Calculations on LaSc2RhZn2 (I4mm) with HISS+SOC yield a volume per atom of 20.7 Å³/atom.
Calculations on WVSiN (Pmm2) with r2SCAN (remark: doubtful) yield an electron-phonon coupling parameter of 0.643 and an electronic mean free path at T = 300 K of 3.543 nm.
With PET-MAD-S 1.6 (machine-learned potential), we obtain for potassium hexafluorobismuthate (P312, No. 149) a min. optical phonon freq. at Γ (imag. as negative) of 28.67 cm^-1.
With PBEsol, we obtain for Ag$_2$CuAsSe$_4$ (I-4) a min. optical phonon freq. at Γ (imag. as negative) of 12.35 cm^-1.
With PBEsol, we obtain for NaMgVO$_4$ (Cmcm) an orientationally averaged effective hole mass (harmonic average) of 2.666 m0, a G$_{VRH}$ of 45.35 GPa, a Young's modulus (Voigt–Reuss–Hill average) of 116.9 GPa, a ν (Hill average) of 0.289 and a longitudinal wave speed c$_L$ in a polycrystal of 6.863 km s⁻¹.
With HSE06, we obtain for BeS2 (Pa-3) a theoretical VBM–CBM gap of 2.61 eV.
Calculations on STe$_2$ (Fmmm) with vdW-DF3-opt2 yield a theoretical VBM–CBM gap of 0.00 eV.
Calculations on Cd$_2$InPN$_4$ (Pmn2$_1$) (on the lattice of Mg2InPN4) with r2SCAN (remark: doubtful) yield a relative permittivity ε$_r$ (electronic contribution, averaged over directions) of 5.526 and a n$_∞$ (orientational average) of 2.351.
With GW (G₀W₀@r2SCAN), we obtain for ordered Cs$_{0.5}$Rb$_{0.5}$AuSe (Amm2) a theoretical VBM–CBM gap of 3.19 eV.
Calculations on La$_2$Se$_2$HF (P-6m2) with PBEsol yield an elastic constant C$_{33}$ of 119.6 GPa, an elastic constant C$_{44}$ of 51.20 GPa, a ν (Hill average) of 0.252, a longitudinal wave speed c$_L$ in a polycrystal of 4.823 km s⁻¹, a transverse sound velocity v$_t$ of the polycrystalline aggregate of 2.776 km s⁻¹ and a Θ$_D$ (elastic) of 339.6 K.
With optB86b-vdW, we obtain for PbGe3 (R3m) (on the lattice of SnGe3) a theoretical VBM–CBM gap of 0.00 eV.
Calculations on RuNi$_2$AgAl$_4$ (P4/mmm) with rev-vdW-DF2 yield a ΔH$_f$ of -0.47 eV atom⁻¹.
With HSE06, we obtain for SrN (C2/m) a ΔH$_f$ of -0.42 eV atom⁻¹.
With PBEsol, we obtain for chalcopyrite BeSiP$_2$ a ΔH$_f$ of -0.39 eV atom⁻¹.
Calculations on SrGa3Al4 (P4/mmm) with HSE12 (remark: without LO-TO splitting) yield a top zone-centre optical mode of 329 cm^-1.
Calculations on La$_2$AlSi (Amm2) with WC yield a mean density of states in a window of roughly ±0.2 eV centred on E$_F$ of 0.956 states/eV per atom, an average electron speed at the Fermi level of 2.542 10⁵ m/s, a ħω_p (directional average) of 2.920 eV and a mean ρ$_0$ × λ over crystal directions of 18.10 10⁻¹⁶ Ω m².